r²SCAN with spin-orbit coupling, by independent particles and with the shift to HSE06's gap gives BiMg3Al5Te9 (space group P1) (gap: HSE06, wavelength: 589, thickness: 500) a polarization anisotropy of the absorption onset with spin-orbit coupling of 0.22 eV, a maximum theoretical photovoltaic efficiency of a 500 nm thick absorber layer including spin-orbit coupling of 20.1 % and an ion-clamped dielectric constant (independent-particle approximation, SOC included) of 7.12.

r²SCAN with spin-orbit coupling, by independent particles and with the shift to HSE06's gap predicts that Pb8Ti15TcO39N (space group Cm) (gap: HSE06, wavelength: 589, thickness: 500) has a polarization anisotropy of the absorption onset with spin-orbit coupling of 0.76 eV, an α at 589 nm with spin–orbit interaction of 0 per μm, a maximum theoretical photovoltaic efficiency of a 500 nm thick absorber layer including spin-orbit coupling of 10.8 % and an ion-clamped dielectric constant (independent-particle approximation, SOC included) of 4.82.

r²SCAN with spin-orbit coupling, by independent particles and with the shift to HSE06's gap predicts that Pb3O2(OH)2 (space group P-421c) (gap: HSE06, wavelength: 589, thickness: 500) has a polarization anisotropy of the absorption onset with spin-orbit coupling of 0.04 eV, an α at 589 nm with spin–orbit interaction of 0 per μm, a maximum theoretical photovoltaic efficiency of a 500 nm thick absorber layer including spin-orbit coupling of 0.6 %, an ion-clamped dielectric constant (independent-particle approximation, SOC included) of 4.81 and a SOC-corrected Abbe value of 14.0.

r²SCAN with spin-orbit coupling, by independent particles and with the shift to G0W0's gap gives CaBi2MgCdI2Br10 (space group C2) (gap: G0W0, wavelength: 589, thickness: 500) a polarization anisotropy of the absorption onset with spin-orbit coupling of 0.00 eV, an α at 589 nm with spin–orbit interaction of 0 per μm, a maximum theoretical photovoltaic efficiency of a 500 nm thick absorber layer including spin-orbit coupling of 1.9 %, an ion-clamped dielectric constant (independent-particle approximation, SOC included) of 4.25 and a SOC-corrected Abbe value of 11.4.